First-principles data

ScAlN2 (#166) by LDA => hole mass (harmonic mean over directions) 0.488 m_e